Simulation summary

Task: estimate the r²SCAN ΔSCF on r²SCAN+rVV10 geometries result for a surface Hf atom (bonded to 6 O, and to O of the adsorbate; 1.5 Å below the adsorbate-free surface's top heavy atom) beside the adsorbed product of the step O-ZnEt* + H2O → O-Zn(OH)* + C2H6 (earlier: ZnEt2 binds at O-H and loses Et as C2H6) on hydroxylated monoclinic HfO2(-111), with 2.3 terminal OH and 2.3 bridging OH per nm² (coverage 0.76 per nm²) (remark: its lab check passed, but had no case like this; its calibration, in a metal, may not carry over; the product may have lower forms; less sure for a transition metal in a compound).
Answer: Hf 4f7/2 binding energy (referenced to the vacuum level of the adsorbate-free surface, calibrated to one measured line) 21.46 eV

Task: estimate the PBEsol ΔSCF on r²SCAN+rVV10 geometries result for a Hf atom (bonded to 4 I, and to 2 O of the surface) of intact adsorbed HfI4 on amorphous SiO$_2$ with surface densities of 2.1 OSi(CH3)3 and 2.1 OH per nm² (coverage 0.69 per nm²) (remark: its lab check passed, but had no case like this; one small patch, and a learned potential made the glass; the surface is metastable, as it has a lower form; its calibration, in a metal, may not carry over; less sure for a transition metal in a compound).
Answer: Hf 4f7/2 binding energy (referenced to the vacuum level of the adsorbate-free surface, calibrated to one measured line) 21.29 eV